First-principles data

Task: estimate the PBE result for Sc<sub>2</sub>AlGaO<sub>6</sub> (space group R3) (on the lattice of In2AlGaO6).
Answer: average distance from each atom to its closest neighbor 2.013 Å and average distance from the Sc site to its 6 nearest neighbors 2.168 Å

Q: What does RPBE give for InScO<sub>3</sub> (space group C2/m)?
A: The formation energy is -2.35 eV atom⁻¹.

Task: estimate the LDA result for KLaZr<sub>2</sub>O<sub>6</sub> (space group Amm2).
Answer: calculated electronic band gap 3.16 eV

Task: estimate the PBE+D3(BJ) result for orthorhombic SiS2 (space group Ibam).
Answer: min. optical phonon freq. at Γ (imag. as negative) 85.05 1/cm and average electronic part of the relative permittivity 4.276

Task: estimate the PBE result for Ru2Ni3Sn2 (space group Pnma).
Answer: atomic volume 15.3 Å3/atom

Task: estimate the MACE-MPA-0 (machine-learned potential) result for lead titanium oxide (PbTiO<sub>3</sub>) (space group Amm2) (-1% biaxial strain in the (100) plane).
Answer: strain energy 0.974 meV atom⁻¹ and mean in-plane stress σ<sub>∥</sub> (positive = tensile) -1.243 GPa

Q: What does SevenNet-0 (machine-learned potential) give for In<sub>2</sub>AlAsSb<sub>2</sub> (space group Imm2) (-4.5% biaxial strain in the (001) plane)?
A: The min. optical phonon freq. at Γ (imag. as negative) is 37.71 1/cm.

As measured, SiC (F-43m) has a smallest direct gap of 6.0 eV (cubic, 300 K).
Task: estimate the PBEsol result for 3C-SiC (space group F-43m).
Answer: calculated E<sub>g</sub>^dir 4.459 eV

Task: estimate the PBE result for a 2D form of ordered MoS<sub>0.5</sub>Se<sub>1.5</sub> (-3% uniaxial strain along a shortest lattice vector).
Answer: strain energy 10.32 meV atom⁻¹ and in-plane uniaxial stress (+ tensile, − compressive) -3.656 N/m

Q: What does HSE06 give for a sheet of SnS?
A: The calculated E<sub>g</sub>^dir is 3.329 eV.

Task: estimate the GFN1-xTB (tight binding) result for CGeSi<sub>14</sub> (space group P-4m2).
Answer: second-order elastic constant C<sub>44</sub> 61.14 GPa, Poisson's ratio from the Hill-averaged bulk and shear moduli 0.279, Vickers hardness (empirical model) 7.234 GPa, v<sub>L</sub> (polycrystal) 8.032 km/s, v<sub>t</sub> (polycrystal) 4.444 km/s and Debye temperature from elastic constants 539.1 K

Q: What does vdW-DF-C09 give for ZnNiBi2 (space group P-3m1) (remark: without LO-TO splitting)?
A: The top zone-centre optical mode is 221 1/cm.